Calculations on beta-TeO3 with DD-RSH-CAM with spin-orbit coupling yield a theoretical minimum direct energy gap less the fundamental gap with the dielectric-dependent range-separated hybrid DD-RSH-CAM of 0.02 eV.
Calculations on hexagonal WC(10-11) on top of orthorhombic Co2Si(100) with r2SCAN+rVV10 yield a work of separation W_sep of 5.38 J/m², a minimum interfacial distance of 1.87 Å and a contact potential across the interface of -0.223 eV.
With DFT-r2SCAN, we obtain for Mg2Pd8P in P4/mmm a V/N of 15.1 A^3/atom.
With r2SCAN+rVV10, we obtain for P63/mmc TaS2(0001) on Pnnm NiSb2(110), fit 2 a work of separation W_sep of 0.904 J/m², a minimum interfacial distance of 2.31 Å and a contact potential across the interface of 1.35 eV.
With r2SCAN+rVV10, we obtain for fcc Au(111) on top of orthorhombic NiSi(111) a work of separation W_sep of 2.57 J/m², a minimum interfacial distance of 2.46 Å and a contact potential across the interface of 0.862 eV.
Calculations on rhombohedral Al2O3(0001) covered by rhombohedral RbSmS2(0001) with r2SCAN+rVV10 with HSE06 band edges (remark: 4f levels left out) yield a valence-band offset (RbSmS2 minus Al2O3) of 2.62 eV and a conduction-band offset (RbSmS2 minus Al2O3) of -2.49 eV.
Calculations on Mn5FeCo2Ni4 in P4/mmm with DFT-r2SCAN yield an E_form of -0.22 eV atom⁻¹.
With r2SCAN+rVV10, we obtain for bcc Mo(110) on top of fluorite CaF2(110), coincidence cell 2 a minimum interfacial distance of 2.17 Å and an interface dipole of 2.15 eV.